Simulation summary

r²SCAN+rVV10 predicts that amorphous SiAlOxNy (Si:Al = 79:21, O:N = 73:27) (remark: a learned potential made the glass; this method failed its lab check; its conductivities tend to be low) has a κ_AF at 600 K of 1.26 W/m-K.
r²SCAN+rVV10 predicts that amorphous Al77Zr23 oxide (remark: a learned potential made the glass; this method failed its lab check; its conductivities tend to be low) has a κ_AF at 600 K of 1.56 W/m-K.
r²SCAN+rVV10 predicts that amorphous Si55Ge19Nb15Ga11 oxide (remark: a learned potential made the glass; this method failed its lab check; its conductivities tend to be low) has a κ_AF at 100 K of 0.391 W/m-K, a κ_AF at 150 K of 0.507 W/m-K, a κ_AF at 200 K of 0.580 W/m-K, a κ_AF at 250 K of 0.632 W/m-K, a κ_AF at 400 K of 0.725 W/m-K and a κ_AF at 500 K of 0.759 W/m-K.
r²SCAN+rVV10 gives amorphous AlLaMgOxNy (Al:La:Mg = 55:23:22, O:N = 93:7) (remark: a learned potential made the glass; this method failed its lab check; its conductivities tend to be low) a κ_AF at 100 K of 0.432 W/m-K, a κ_AF at 150 K of 0.646 W/m-K, a κ_AF at 200 K of 0.802 W/m-K, a κ_AF at 250 K of 0.913 W/m-K, a κ_AF at 400 K of 1.09 W/m-K and a κ_AF at 500 K of 1.15 W/m-K.
r²SCAN+rVV10 gives amorphous Hf0.58Nb0.2Y0.12La0.1O1.99 (remark: a learned potential made the glass; this method failed its lab check; its conductivities tend to be low) a κ_AF at 100 K of 0.407 W/m-K, a κ_AF at 150 K of 0.559 W/m-K, a κ_AF at 200 K of 0.673 W/m-K, a κ_AF at 250 K of 0.756 W/m-K, a κ_AF at 400 K of 0.891 W/m-K and a κ_AF at 500 K of 0.932 W/m-K.
r²SCAN+rVV10 predicts that amorphous Si0.54Al0.31P0.15O1.92 (remark: a learned potential made the glass; this method failed its lab check; its conductivities tend to be low) has a κ_AF at 100 K of 0.457 W/m-K, a κ_AF at 150 K of 0.630 W/m-K, a κ_AF at 200 K of 0.751 W/m-K, a κ_AF at 250 K of 0.839 W/m-K, a κ_AF at 400 K of 0.996 W/m-K and a κ_AF at 500 K of 1.05 W/m-K.
r²SCAN+rVV10 predicts that amorphous Ge0.21Te0.35S0.44 (remark: a learned potential made the glass; the alloy has partly unmixed; this method failed its lab check; its conductivities tend to be low) has a κ_AF at 600 K of 0.152 W/m-K.
r²SCAN+rVV10 predicts that amorphous Ge–Se (30 at.% Ge and 70 at.% Se) (remark: a learned potential made the glass; this method failed its lab check; its conductivities tend to be low) has a κ_AF at 100 K of 0.127 W/m-K, a κ_AF at 150 K of 0.138 W/m-K, a κ_AF at 200 K of 0.143 W/m-K, a κ_AF at 250 K of 0.145 W/m-K, a κ_AF at 400 K of 0.148 W/m-K and a κ_AF at 500 K of 0.149 W/m-K.
r²SCAN+rVV10 gives amorphous Sb19Ge12Te38Se31 (remark: a learned potential made the glass; this method failed its lab check; its conductivities tend to be low) a κ_AF at 100 K of 0.130 W/m-K, a κ_AF at 150 K of 0.135 W/m-K, a κ_AF at 200 K of 0.137 W/m-K, a κ_AF at 250 K of 0.138 W/m-K, a κ_AF at 400 K of 0.140 W/m-K and a κ_AF at 500 K of 0.140 W/m-K.
r²SCAN+rVV10 predicts that amorphous Sb0.23Te0.38Se0.39 (remark: a learned potential made the glass; this method failed its lab check; its conductivities tend to be low) has a κ_AF at 600 K of 0.151 W/m-K.
r²SCAN+rVV10 predicts that amorphous Sc0.49Zr0.3Hf0.21O1.755 (remark: a learned potential made the glass; this method failed its lab check; its conductivities tend to be low) has a κ_AF at 600 K of 1.19 W/m-K.
r²SCAN+rVV10 gives amorphous Sn0.55Zn0.45O1.55 (remark: a learned potential made the glass; this method failed its lab check; its conductivities tend to be low) a κ_AF at 100 K of 0.454 W/m-K, a κ_AF at 150 K of 0.601 W/m-K, a κ_AF at 200 K of 0.702 W/m-K, a κ_AF at 250 K of 0.772 W/m-K, a κ_AF at 400 K of 0.880 W/m-K and a κ_AF at 500 K of 0.913 W/m-K.
r²SCAN+rVV10 gives amorphous In0.88Zn0.12O1.44 (remark: a learned potential made the glass; this method failed its lab check; its conductivities tend to be low) a κ_AF at 600 K of 0.907 W/m-K.
r²SCAN+rVV10 predicts that amorphous Ti0.58Ta0.42O2.21 (remark: a learned potential made the glass; this method failed its lab check; its conductivities tend to be low) has a κ_AF at 600 K of 1.05 W/m-K.
r²SCAN+rVV10 gives amorphous Ga42Ge30W20In8 oxide (remark: a learned potential made the glass; this method failed its lab check; its conductivities tend to be low) a κ_AF at 100 K of 0.329 W/m-K, a κ_AF at 150 K of 0.418 W/m-K, a κ_AF at 200 K of 0.475 W/m-K, a κ_AF at 250 K of 0.514 W/m-K, a κ_AF at 400 K of 0.582 W/m-K and a κ_AF at 500 K of 0.605 W/m-K.
r²SCAN+rVV10 gives amorphous Si0.26Te0.74 (remark: a learned potential made the glass; this method failed its lab check; its conductivities tend to be low) a κ_AF at 100 K of 0.108 W/m-K, a κ_AF at 150 K of 0.113 W/m-K, a κ_AF at 200 K of 0.116 W/m-K, a κ_AF at 250 K of 0.117 W/m-K, a κ_AF at 400 K of 0.119 W/m-K and a κ_AF at 500 K of 0.119 W/m-K.
r²SCAN+rVV10 gives amorphous Si0.45Al0.23Zn0.21Ba0.11O1.565 (remark: a learned potential made the glass; this method failed its lab check; its conductivities tend to be low) a κ_AF at 600 K of 0.829 W/m-K.
r²SCAN+rVV10 gives amorphous Ge–Te–Se (10 at.% Ge, 60 at.% Te and 30 at.% Se) (remark: a learned potential made the glass; this method failed its lab check; its conductivities tend to be low) a κ_AF at 600 K of 0.132 W/m-K.
r²SCAN+rVV10 gives amorphous Ti90Ge10 oxide (remark: a learned potential made the glass; this method failed its lab check; its conductivities tend to be low) a κ_AF at 600 K of 1.40 W/m-K.
r²SCAN+rVV10 gives amorphous Hf57Ta37Zr6 oxide (remark: a learned potential made the glass; this method failed its lab check; its conductivities tend to be low) a κ_AF at 100 K of 0.379 W/m-K, a κ_AF at 150 K of 0.517 W/m-K, a κ_AF at 200 K of 0.624 W/m-K, a κ_AF at 250 K of 0.703 W/m-K, a κ_AF at 400 K of 0.836 W/m-K and a κ_AF at 500 K of 0.879 W/m-K.
r²SCAN+rVV10 gives amorphous B37N31C27H5 at 2.925 g/cm³ (remark: a learned potential made the glass; the glass is under strong stress; this method failed its lab check; its conductivities tend to be low) a κ_AF at 600 K of 2.96 W/m-K.
r²SCAN+rVV10 predicts that amorphous Al0.61La0.25Ti0.14O1.57 (remark: a learned potential made the glass; this method failed its lab check; its conductivities tend to be low) has a κ_AF at 100 K of 0.443 W/m-K, a κ_AF at 150 K of 0.650 W/m-K, a κ_AF at 200 K of 0.803 W/m-K, a κ_AF at 250 K of 0.915 W/m-K, a κ_AF at 400 K of 1.10 W/m-K and a κ_AF at 500 K of 1.16 W/m-K.
r²SCAN+rVV10 gives amorphous Sb28Ge21Si6Te45 (remark: a learned potential made the glass; this method failed its lab check; its conductivities tend to be low) a κ_AF at 100 K of 0.136 W/m-K, a κ_AF at 150 K of 0.141 W/m-K, a κ_AF at 200 K of 0.143 W/m-K, a κ_AF at 250 K of 0.144 W/m-K, a κ_AF at 400 K of 0.145 W/m-K and a κ_AF at 500 K of 0.145 W/m-K.
r²SCAN+rVV10 predicts that amorphous Zn53Hf17Sn16In14 oxide (remark: a learned potential made the glass; this method failed its lab check; its conductivities tend to be low) has a κ_AF at 600 K of 0.931 W/m-K.